Simulation summary

Q: What does harmonic transition-state theory on RPBE//rev-vdW-DF2 give for the transfer of one hydrogen atom from CH3CH2OH* to the surface, leaving CH2CH2OH*, on Rh(111) initially covered with 1.9 EtCp groups/nm² (A = 1.57 nm²) (remark: the reactant is unbound in this method, so this means little)?
A: The log10 of the forward rate constant in s⁻¹ (200 °C) is 4.4, the log10 of the forward rate constant in s⁻¹ (300 °C) is 5.6 and the log10 of the forward rate constant in s⁻¹ (400 °C) is 6.5.

Q: What does rev-vdW-DF2//r2SCAN+rVV10 give for the removal of one surface atom as GeCl4(g) on Ge(111), with one H on each top Ge atom, after adsorbing 4.8 HCl per nm² (1.25 nm² cell) (remark: not checked against measurements; a rebuilt layer, which a real surface needn't reach; an upper bound)?
A: The removal energy (at the easiest site found, with any ligands taken from the surface) is 3.00 eV.

Task: estimate the LAK on r2SCAN geometries result for an O atom (bonded to 2 In and 1 Ga; 3.60 Å from the defect) at interstitial H (charge -1; as a hydroxyl; nearest metals Ga at 2.3 Å, Zn at 2.6 Å, Ga at 2.6 Å, In at 2.8 Å and In at 2.8 Å) in amorphous In-Ga-Zn oxide (In:Ga:Zn = 2:1:3) (remark: such values missed their lab check; a learned potential made the glass; metals trap two of the electrons, and in HSE06 such forms are almost never as stable as charge +1; includes a lasting rearrangement of the glass).
Answer: quadrupole coupling C_Q of ¹⁷O 3.82 MHz

Task: estimate the ωB97M-V//PBE0-D3(BJ) result for the gas-phase reaction Cr(CO)5(NMe3) → Cr(CO)4(NMe3) + CO (remark: this method missed its lab check).
Answer: Gibbs energy of reaction at 298 K and 1 bar 88 kJ/mol, Gibbs energy of reaction at 500 K and 1 bar 55 kJ/mol and Gibbs energy of reaction at 700 K and 1 bar 24 kJ/mol

Task: estimate the r2SCAN+rVV10 result for one Zr atom on free-standing monolayer 1H-MoSe2 with O in place of one Se of the upper face (where it lands from below) (remark: this method missed its lab check).
Answer: height above the sheet's mid-plane -3.28 Å

Q: What does r2SCAN+rVV10 give for the reaction 1/2 Br2(g) → Br(surface) on silver (111) surface, bare before adsorption, with 4.6 × 10¹⁴ Br atoms/cm² adsorbed (cell area 0.86 nm²) (remark: this method missed its lab check)?
A: The mean reaction energy (from zero up to this coverage) is -1.97 eV and the mean reaction energy (from 3.5 per nm² up to this coverage) is -1.99 eV.

Q: What does HSE06 give for the Os_Hf defect in baddeleyite-type HfO2 (charge -3, spin 1/2, about C1 symmetry, nucleus: O with 1 Os at 2.01 Å and 3 Hf at 2.07 to 2.22 Å, 2.01 Å from the atom with the most spin) (remark: this charge is never the stable one; the sign means little, as η is near 1)?
A: The quadrupole coupling eQVzz/h of ¹⁷O is 1.77 MHz and the field-gradient asymmetry η is 0.95.

Task: estimate the PBEsol ΔSCF on r2SCAN+rVV10 geometries result for an O atom (bonded to C and Si, and to Cu of the surface; one of 2 alike) of intact adsorbed Si(nPr)(OMe)3 on bare Cu(111) (coverage 0.67 per nm²) (remark: not checked against measurements).
Answer: core-level O 1s binding-energy shift (relative to O bonded to C and Si in gaseous Si(nPr)(OMe)3, after adding the adsorbate-free surface's work function) -0.22 eV

Task: estimate the r2SCAN+rVV10 result for the reaction Si-O + HCl → Si-Cl + H-O of one molecule with one Si-O bond in amorphous SiO2 of ordinary density, built by bond switching (at one 1.64 Å bond picked for a low transition state, with the attacked Si bonded to 4 O, and the leaving O to 2 Si at an angle of 113° to the bond, in the product) (remark: the glass is a bond-switching model).
Answer: Bader charge of the attacked Si 3.20 e, Bader charge of the leaving O -1.48 e, Bader charge of the molecule's Cl -0.74 e and Bader charge of the transferred H 0.64 e

Q: What does r2SCAN+rVV10 give for a gain peak (mostly the antisymmetric C-H stretch of CH3 bonded to N) in the infrared difference spectrum (after less before, reacting groups only, field normal to the surface, 20 cm-1 line width) of the step NMe2* → MeN=CH2* + H* (earlier: NMe2 is adsorbed alone) on bare (0001)-oriented Ru (simulation cell of 1.0 nm²) (remark: not checked against measurements; the product may have lower forms)?
A: The infrared intensity gained (per cell, as that of one line of the same height) is 22 km/mol.

Q: What does B3LYP-D4/C-PCM with no outer waters give for aqueous-phase [Bi(NH2OH)(OH)(H2O)6]2+ (distorted dodecahedral, singlet, ligand bound by 1 amine N, protonated at O on N; ligand, in any protonation state: hydroxylamine)?
A: The bond length from Bi to the ligand's amine N is 2.467 Å, the bond length from Bi to hydroxide is 2.197 Å, the shortest bond length from Bi to water is 2.485 Å and the longest bond length from Bi to water is 2.893 Å.

Task: estimate the r2SCAN+rVV10 result for a rearranged form of amorphous Si3N4 with F and NH, after adsorbing 6.9 HF per nm² (1.16 nm² cell) (remark: a rebuilt layer, which a real surface needn't reach; one patch of a glass that a learned potential made).
Answer: mean Bader charge before the modification (lifted surface Si bonded to 2 F of the added atoms) 3.24 e, mean Bader charge after the modification (lifted surface Si bonded to 2 F of the added atoms) 3.35 e, mean length of the intact back bonds to N before the modification (lifted surface Si bonded to 2 F of the added atoms) 1.745 Å and mean length of the intact back bonds to N after the modification (lifted surface Si bonded to 2 F of the added atoms) 1.685 Å

Q: What does HSE06 on r2SCAN geometries give for an O atom (bonded to 2 Ga and 1 Zn; 3.90 Å from the defect) at interstitial H (charge +1; as a hydroxyl; nearest metals Ga at 2.4 Å, Ga at 2.5 Å, Zn at 2.8 Å, Zn at 2.8 Å and Ga at 3.0 Å) in a-Ga-Zn-O (cation ratio Ga:Zn = 1:1) (remark: such values missed their lab check; a learned potential made the glass)?
A: The quadrupole coupling C_Q of ¹⁷O is 4.26 MHz.

Q: What does DD-PBE0 on HSE06 geometries give for the Be_C-S_C associate in diamond (C) (charge -1, spin 1/2, about Cs symmetry, nucleus: C with 4 C at 1.54 to 1.56 Å, 2.96 Å from the atom with the most spin)?
A: The isotropic ¹³C hyperfine coupling a is 27.8 MHz, the axial ¹³C hyperfine coupling b (A∥ = a + 2b) is 1.06 MHz and the net spin on the atom (in its Voronoi cell) is 0.011 electrons.

Q: What does TASK give for interstitial O near the Al2SiO5/GaN(0001) interface (5.4 Å into the GaN from interface 2, the N face, (000-1), of GaN against Al2SiO5, bonded to 4 Ga at charge +2, bonded to 3 Ga at charge -2) (remark: one site in one model; the same calculation in HSE06 missed its lab check)?
A: The transition level above valence band of GaN (0/-2) is 2.29 eV.

Q: What does r2SCAN give for an excess oxygen atom in a-Ni55W45 (in one cell, at the highest saddle of the easiest endless path, with nearby atoms W 1.99, W 2.00, W 2.03, Ni 2.28, W 2.39 Å away) (remark: a learned potential made the glass)?
A: The imaginary vibrational frequency of O in the fixed host (lowest of three modes) is 205 cm⁻¹, the vibrational frequency of O in the fixed host (middle of three modes) is 477 cm⁻¹ and the vibrational frequency of O in the fixed host (highest of three modes) is 631 cm⁻¹.

Task: estimate the transition-state theory on RPBE with PBEsol's prefactor result for Co adatom at a close-packed Pd(100) step (remark: the same calculation in r2SCAN+rVV10 missed its lab check on barriers; the slab's magnetism may be an artefact).
Answer: rate per path of hopping along the step's foot (25 °C) 220 s⁻¹, rate per path of hopping along the step's foot (100 °C) 28000 s⁻¹, rate per path of hopping along the step's foot (250 °C) 6.7e+06 s⁻¹ and rate per path of hopping along the step's foot (400 °C) 1.4e+08 s⁻¹

Q: What does HSE06 give for C on O's site with added H near the interface of amorphous HfO2 on amorphous InGa3Zn2O8 (1.9 Å into the amorphous InGa3Zn2O8 from interface 1) (remark: one site in one model; a metastable level; the glass itself may hold the carrier; this method missed its lab check)?
A: The transition level above valence band of amorphous InGa3Zn2O8 (0/-1) is 2.25 eV.

Q: What does TASK give for an N vacancy near the interface of Si3N4 on GaN(1-100) (3.4 Å into the GaN from interface 2, at a site bonded to 4 Ga) (remark: one site in one model; the same calculation in HSE06 missed its lab check)?
A: The effective correlation energy U (charge 0) is 0.11 eV.

Task: estimate the r2SCAN ΔSCF on HSE06 geometries result for an O atom (bonded to 2 Al at 1.73 to 1.80 Å and 1 Ga at 2.15 Å; 0.3 Å into the amorphous Al2O3 from the interface) in a stack of Al2O3 on the Ga-terminated GaSb(001) surface (remark: atoms' shifts narrowly missed their lab check; one small model of the interface).
Answer: core-level O 1s binding-energy shift (relative to the mean line inside the amorphous Al2O3) -0.88 eV

Task: estimate the r2SCAN+rVV10//rev-vdW-DF2 result for the reaction Pt(CH3)3(Cp)* → Pt(cyclo[CCHCHCHCH])(CH3)3* + H* on Si-terminated PtSi(011) (axes b < a < c) precovered with 3.8 N(CH3)2 per nm² (1.58 nm² cell) (remark: the same calculation in rev-vdW-DF2 missed its lab check on clean surfaces' barriers; it binds differently on the clean surface).
Answer: energy of the transition state less that on the clean surface, both relative to the gas 0.65 eV

Q: What does r2SCAN give for SnO2 [P4_2/mnm, no. 136] (rutile-type, pulled along [100] with all other stress components at zero) (remark: on a k-mesh that may miss the band edges)?
A: The theoretical band gap (at 12.5% tensile strain) is 1.66 eV, the theoretical band gap (at 15% tensile strain) is 1.63 eV, the theoretical band gap (at 17.5% tensile strain) is 1.52 eV, the theoretical band gap (at 20% tensile strain) is 1.43 eV and the theoretical band gap (at 22.5% tensile strain) is 1.37 eV.

Task: estimate the r2SCAN+rVV10//rev-vdW-DF2 result for the reaction Ti(CH3)Cl3* → Ti(CH2)Cl3* + H* on Al-terminated γ-TiAl(110) precovered with 3.7 CH3CH(CH2)CH3 per nm² (A = 1.37 nm²) (remark: the same calculation in rev-vdW-DF2 missed its lab check on clean surfaces' barriers; the layer rearranges into a higher form than its reference, and a lower one may exist; the barrier may be too high, as the path starts above the reactants' lowest state; the surface itself rearranges; may include a further rebuilding of the surface; the slab's lower magnetic state isn't used).
Answer: activation barrier from the adsorbed reactant 0.65 eV

Q: What does HSE06 on r2SCAN geometries give for a Ga atom (bonded to 5 O; 2.58 Å from the defect) at interstitial H (charge -1; as H on metal; nearest metals Ga at 1.5 Å, Ga at 2.6 Å, Ga at 2.6 Å, Ga at 2.7 Å and Ga at 3.4 Å) in amorphous Ga2O3 (a-Ga2O3) (remark: such values missed their lab check; a learned potential made the glass; usually not the lowest form at this charge)?
A: The quadrupole coupling C_Q of ⁷¹Ga is 19.3 MHz.

Task: estimate the r2SCAN+rVV10 result for the O-centered Hf₂O dangling bond near the monolayer WS2–amorphous HfO2 interface after H addition (a-HfO2 side of interface 2, d = 1.2 Å) (remark: one site in one model; a lower structure may be missing; not checked against measurements).
Answer: binding energy (positive if bound) relative to interstitial H 5.6 Å into the amorphous HfO2 (Fermi level at the VBM of monolayer WS2) 0.38 eV, binding energy (positive if bound) relative to interstitial H 5.6 Å into the amorphous HfO2 (Fermi level at mid-gap of monolayer WS2) 0.38 eV and binding energy (positive if bound) relative to interstitial H 5.6 Å into the amorphous HfO2 (Fermi level at the CBM of monolayer WS2) 0.38 eV

Task: estimate the LAK on r2SCAN geometries result for an O atom (bonded to 3 In; 3.42 Å from the defect) at an O vacancy (charge 0; the missing O was bonded to 2 In and 1 Ga; nearest metals In at 1.6 Å, Ga at 1.6 Å, In at 2.3 Å, In at 3.2 Å and Ga at 3.5 Å) in a-In-Ga-O (cation ratio In:Ga = 3:1) (remark: such values missed their lab check; a learned potential made the glass).
Answer: quadrupole coupling C_Q of ¹⁷O 5.66 MHz

Q: What does optB88-vdW//rev-vdW-DF2 give for the reaction SiH4* → SiH3* + H* on Si-terminated TaSi2(10-12) precovered with 11.8 Si per nm² (1.53 nm² cell) (remark: the same calculation in rev-vdW-DF2 missed its lab check on clean surfaces' barriers; it binds differently on the clean surface)?
A: The energy of the transition state less that on the clean surface, both relative to the gas is 0.83 eV.

Task: estimate the r2SCAN result for the Cl_O-Cl_O associate in Cu2O [Pn-3m, no. 224] (lowest-energy configuration for each charge state) (remark: one charge would lose its carrier to a band; not checked against measurements).
Answer: transition level above valence band (+1/0) -0.42 eV, pressure coefficient of the transition level's height above the valence band (+1/0) -107 meV/GPa and pressure coefficient of the transition level's depth below the conduction band (+1/0) 125 meV/GPa

Task: estimate the LAK ΔSCF on r2SCAN geometries result for a Hf atom (bonded to 1 H at 2.00 Å and 6 O at 2.06 to 2.48 Å; bonded to the added H; 2.7 Å into the orthorhombic Hf0.5Zr0.5O2 from the electrode's outer plane that the polarization points away from) at interstitial H (1.8 Å into the orthorhombic Hf0.5Zr0.5O2 from the electrode's outer plane that the polarization points away from) in a stack of orthorhombic Hf0.5Zr0.5O2 capacitor with TiN(111) electrodes (remark: atoms' shifts narrowly missed their lab check; one small model of the interface; the stack's own moments are left out; without the defect, a final state screened by an electron from the metal, up to 1 eV under the poorly screened one; a final state screened by an electron from the metal, up to 1 eV under the poorly screened one; the frozen core made Hf's shifts 21% too large in test molecules).
Answer: core-level Hf 4f binding-energy shift (relative to the same atom without the defect) 0.07 eV

Q: What does LAK on r2SCAN geometries give for a Ga atom (bonded to 4 O; 3.75 Å from the defect) at an O vacancy (charge 0; the missing O was bonded to 3 Ga; nearest metals Ga at 1.5 Å, Ga at 2.0 Å, Ga at 2.1 Å, In at 3.5 Å and Ga at 3.7 Å) in a-In-Ga-O (cation ratio In:Ga = 1:5) (remark: such values missed their lab check; a learned potential made the glass)?
A: The quadrupole coupling C_Q of ⁷¹Ga is 25.1 MHz.

Task: estimate the PBEsol result for the band of the Al-O stretch of OH bonded to Al (mixed with the motion of the slab's own bonds; the lower in wavenumber of 2 such; 8 modes per cell) on AlN(0001), with OH on three in four of the top Al atoms and H2O on the rest (1.0 nm² cell) (remark: the slab has an unscreened polarization field).
Answer: harmonic wavenumber (intensity-weighted mean) 683 cm-1

Task: estimate the r2SCAN+rVV10 result for initially unpassivated GaAs(110) with hydrogen adsorbed to an areal density of 3.0 atoms/nm² (cell area 1.35 nm²).
Answer: mean Bader charge before the modification (surface As bonded to 1 H of the added atoms) -0.63 e, mean Bader charge after the modification (surface As bonded to 1 H of the added atoms) -0.31 e, mean length of the intact back bonds to Ga before the modification (surface As bonded to 1 H of the added atoms) 2.435 Å and mean length of the intact back bonds to Ga after the modification (surface As bonded to 1 H of the added atoms) 2.462 Å